Simulation summary

monoclinic hafnium oxide (space group P21/c, monoclinic), Al atom occupying a Hf lattice site adjacent to interstitial Cu (Al_Hf–Cu_i), charge -1, spin 1/2, about C1 symmetry, nucleus: O with 4 Hf at 2.13 to 2.28 Å, 3.04 Å from the atom with the most spin by PBEsol on HSE06 geometries (remark: this charge is never the stable one) → ¹⁷O A_iso -7.73 MHz, anisotropic ¹⁷O hyperfine coupling constant b (A∥ = a + 2b) -6.29 MHz, e²qQ/h for ¹⁷O -0.31 MHz, N↑ − N↓ in the atom's Voronoi cell 0.061 electrons
theta-alumina, Hf atom occupying an Al lattice site adjacent to a Mg atom occupying an Al lattice site (HfAl–MgAl), charge +1, spin 1/2, on the Al site with 6 O at a mean 1.93 Å and the Al site with 6 O at a mean 1.93 Å, about C1 symmetry, nucleus: O with 3 Al at 1.76 to 1.89 Å, 2.93 Å from the atom with the most spin by r2SCAN on HSE06 geometries (remark: HSE06, which gave the structure, may spread the hole too far; in a test radical the isotropic part was over 25% off the all-electron value) → ¹⁷O A_iso -9.46 MHz, anisotropic ¹⁷O hyperfine coupling constant b (A∥ = a + 2b) -9.90 MHz